SrMg2Ga (space group P4/nmm); r²SCAN; zz component of the Sr electric-field-gradient tensor in its principal axis system 3.68 ×10²¹ V/m²; η of the EFG at Sr 0.00; Sr quadrupolar coupling constant CQ (absolute value) 27.2 MHz; maximum strontium nuclear quadrupole resonance (NQR) frequency 4.53 MHz; zz component of the Ga electric-field-gradient tensor in its principal axis system -0.72 ×10²¹ V/m²; η of the EFG at Ga 0.00
KBaGaF6 (space group P312); r²SCAN shifted to the HSE06 gap; static index of refraction (electronic only) 1.42; optical permittivity ε_opt 2.01; refractive index n (λ = 589 nm) 1.42; double refraction at long wavelengths 0.008; optical anisotropy Δn (589 nm) 0.008; Abbe number (νd) 96
Pt3Ag2 (space group R-3m); r²SCAN; absorption cross section per unit volume of a small sphere in water from 400 to 700 nm 19 μm²/μm³; absorption cross section per unit volume of a small sphere in water from 700 to 1350 nm 3.1 μm²/μm³
Ac2Br5 (space group P21/m); r²SCAN+rVV10; average Bader charge of Ac 1.87 e; average Bader charge of Br -0.75 e
C16H14Cl2O2 (space group P-1); r²SCAN+rVV10; average Bader volume of C 9.8 Å3; average Bader volume of H 6.4 Å3; average Bader volume of O 13.6 Å3; average Bader volume of Cl 29.6 Å3
CsTbCdTe3 (space group Cmcm); r²SCAN+rVV10; bulk-to-shear modulus ratio 1.51; longitudinal acoustic velocity 2.65 km s⁻¹; transverse wave speed cT 1.57 km s⁻¹; mean sound speed 1.74 km s⁻¹; T_Debye 155 K; minimum phonon thermal conductivity 0.29 W m-1 K-1
YAgSi (space group P-62m); r²SCAN; zz component of the Y electric-field-gradient tensor in its principal axis system 3.49 ×10²¹ V/m²; η of the EFG at Y 0.52; zz component of the Ag electric-field-gradient tensor in its principal axis system -1.53 ×10²¹ V/m²; η of the EFG at Ag 0.02
La2SbS (space group P-3m1); r²SCAN+rVV10; electronic density of states at the Fermi level N(EF) 0.42 per eV per atom